DFT results

formula, symmetry, system, functional, remark, result
a-In–Ga–Zn–O with cation ratio In:Ga:Zn = 2:1:2, -, "In atom (neighbours O at 2.10, 2.11, 2.11, 2.14 and 2.28 Å; nearest metal Zn at 3.11 Å; 4.27 Å from the defect) at interstitial H (charge 0; as H on metal; nearest metals Zn at 1.7 Å, In at 2.0 Å, Zn at 3.1 Å, In at 3.2 Å and Ga at 3.3 Å)", LAK on r²SCAN geometries, a learned potential made the glass; the structure isn't a minimum in HSE06; the isotropic part lacks core polarization; this form is never the stable one in HSE06, isotropic hyperfine constant A_iso of ¹¹⁵In -101 MHz; ¹¹⁵In HFCC (smallest-magnitude principal component) -99.0 MHz; ¹¹⁵In A-tensor principal value (middle by absolute value) -102 MHz; strongest principal hyperfine coupling to the indium-115 nucleus -102 MHz
Ge wet-etch step modeled by Ge-Ge cleavage of the GeF3-GeH3 cluster with HF in water, -, "1 M etchant, 3 more waters treated explicitly, associative channel, distinct from the lowest-lying path found", ωB97M-V/C-PCM//B3LYP-D4, this method missed its lab check; ωB97M-V's barriers for Ge and SiGe are far above those from measured etch rates, "free energy of activation ΔG_act (25 °C, max. rise from reactants or any prior minimum) 192.4 kJ/mol"
amorphous SiO2 with 4.1 OH per nm², -, "reaction [C2H2N3]* + Mo(CO)6 → [C2H2N3]Mo(CO)5* + CO at a full inhibitor layer of 1,2,4-triazole (bound by triazole + OH* → C2H2N3* + H2O; 3.4 per nm²), less one molecule per cell,, 1.45 nm² cell, gas at 10 Pa", transition-state theory on optB88-vdW//r²SCAN+rVV10, "not checked against measurements; from a constrained structure, not a true saddle; one patch of a glass that a learned potential made; the slab has a lower form; with estimated vibrations", "log₁₀ of the net reaction rate per surface site (s⁻¹) at 150 °C, side reactions ignored -7.9; log₁₀ of the net reaction rate per surface site (s⁻¹) at 250 °C, side reactions ignored -6.4; log₁₀ of the net reaction rate per surface site (s⁻¹) at 350 °C, side reactions ignored -5.5"
reaction [Ti(H3SiO4)(OH)3(H2O)2] + H4SiO4 ⇌ [TiO(H3SiO4)2(H2O)2] + 2 H2O in aqueous solution, -, "ligand, in any protonation state: silicate", r²SCAN-D4/SMD//B3LYP-D4 with 12 explicit outer waters, "not checked against measurements, and ωB97M-V/SMD's mean absolute error on binding constants is 1.8 log units", log10 equilibrium constant (25 °C) 4.3
InGaZnO4 (amorphous), -, "O atom (bonded to 2 In and 1 Ga; 2.60 Å from the defect) at an O vacancy (charge 0; the missing O was bonded to 3 In and 1 Zn; nearest metals In at 1.7 Å, Zn at 1.7 Å, In at 2.3 Å, In at 2.6 Å and Ga at 3.6 Å)", LAK on r²SCAN geometries, such values missed their lab check; a learned potential made the glass, electric quadrupole coupling constant C_Q of the O-17 nucleus 5.73 MHz
Σ75 (7-51)[11-2] symmetric tilt grain boundary in rock-salt TaC, -, -, r²SCAN, not checked against measurements, bulk W_sep on the GB planes 6.43 J m-2
amorphous ternary oxide containing indium and gallium in a mole ratio of 1 to 2, -, "O atom (bonded to 2 In and 1 Ga; to 2 In and 2 Ga without the defect; 2.31 Å from the defect) at an O vacancy holding two H (charge +2; as one H on metal and a hydroxyl; the missing O was bonded to 1 In and 2 Ga; nearest metals Ga at 1.8 Å, In at 2.1 Å, Ga at 2.2 Å, In at 3.3 Å and Ga at 3.6 Å)", r²SCAN, "not checked against measurements; a learned potential made the glass; the structure isn't a minimum in HSE06; without the cell's charged background, about 0.2 eV higher per unit of positive charge; with the core hole its sign may differ", "O 1s BE shift (initial state only) vs. mean O BE of the defect-free film 0.13 eV; O 1s BE shift (initial state only, same atom, defective minus pristine) 0.12 eV"
alpha-Al2O3, R-3c, "P_i migration, path: the lowest for long-range travel, charge -1", PBEsol, not checked against measurements, migration energy ΔEm 1.21 eV
the aqueous oxidation of the Si-Ge bond of Si(GeH3)2F-GeH3 (a cluster model of SiGe) by HO2⁻, -, "3 further explicit waters, etchant at 1 mol/L, multistep oxidation", PBE0-D3(BJ)/SMD//B3LYP-D4, this method missed its lab check, "G(reactant complex) − G(separated reactants) at 25 °C 22.8 kJ/mol; Gibbs free energy change for forming the intermediate adduct from the separated reactants at 25 °C -18.7 kJ/mol; G(TS2) − G(separated reactants) at 25 °C (TS2: Ge–O formation, Si–Ge and O–O cleavage, H transfer) -6.0 kJ/mol; free energy of the product complex with respect to the isolated reactants at 25 °C -435.0 kJ/mol"
gas-phase reaction RuCp2 + H2 → RuCpH + CpH, -, -, transition-state theory on CCSD(T)//PBE0-D3(BJ), not checked against measurements; the saddle lies below the separated products; oxidative addition wasn't searched, "log10(k_obs/s⁻¹) under pseudo-first-order conditions, 100 Pa co-reactant, 200 °C -29.4; log10(k_obs/s⁻¹) under pseudo-first-order conditions, 100 Pa co-reactant, 300 °C -22.3; log10(k_obs/s⁻¹) under pseudo-first-order conditions, 100 Pa co-reactant, 400 °C -17.3"
Si3N4, -, "recoiling Si atom, one simulation in a β-Si3N4-type supercell of 182 atoms at 0 K, atom bound to 4 N atoms given 35.7 eV of kinetic energy in the [0.23 0.03 -0.26 1] direction, 60° off the direction of a bonded atom, along a line passing 1.2 Å from the N atom 3.4 Å further on", RPBE on r²SCAN geometries, "not checked against measurements; run without spin, though a magnetic state lies lower", stored energy E_stored of the displacement damage after structural relaxation 13.72 eV
surface reaction Ta(CH3)3Cl2* + Al(CH3)2Cl* ⟶ Ta(CH3)3Cl* + Al(CH3)2Cl2* on the Al-terminated Al3Ta(110) slab, -, -, harmonic transition-state theory on r²SCAN+rVV10//rev-vdW-DF2, "the same calculation in rev-vdW-DF2 missed its lab check on barriers; only an estimate, as no saddle converged; further bonds break past the saddle", base-10 logarithm of the per-site reverse rate constant in s⁻¹ at 300 °C and unit coverages -7.3
"cubic SiC (3C, F-43m) doped with 7.6×10²⁰ cm⁻³ Ga (1.56% of the C sites)", -, "neutral dopants arranged periodically, fixed undoped r2SCAN cell, without spin-orbit interaction", r²SCAN, not checked against measurements, "doping-induced shift of the lowest sublevel of the split Ec (minority spin, ↓) -0.060 eV; spectral weight of the lowest component of the split conduction band minimum in the minority-spin channel 32 %; doping-induced shift of the second-lowest level of the split conduction band edge (minority spin) 0.059 eV; spectral weight of the second-lowest minority-spin level derived from the conduction-band edge 66 %"
pristine Si0.5Ge0.5(100) with buckled dimers in a p(2×2) arrangement, -, "Cl atom (bonded to Si of the surface) of reacted MoO2Cl2 (split into ClMoO2 (on Ge and Si) and Cl (on Si)), surface concentration Γ = 0.82 nm⁻²", PBEsol ΔSCF on r²SCAN+rVV10 geometries, "its lab check passed, but had no case like this; one random arrangement of the alloy; other products may be lower", binding energy Eb of the chlorine 2p3/2 level with respect to the vacuum level of the surface without adsorbates (calibrated to one measured line) 203.53 eV
Rh(111) with adsorbed cyclo-C(CH2)CHCHCHCH, -, -, RPBE//rev-vdW-DF2, the same calculation in rev-vdW-DF2 missed its lab check, "adsorption energy ΔE_ads (exothermic negative) -1.92 eV; E_f (vs. CH4(g), H2(g)) 6.51 eV"
"polar orthorhombic (Pca21) HfO2 with La on 12.5% of the cation sites, Ge on 6.25% of the cation sites and compensating vacancies on 3.12% of the O sites", -, "stress-free, one quasi-random Hf26La4Ge2O62 cell, single domain, axis 1 the long one and 3 along the polarization as counted from fluorite", PBEsol, not checked against measurements; the polar phase is strongly distorted, "piezoelectric strain coefficient d33,f of a laterally clamped film, along c -2.56 pm/V"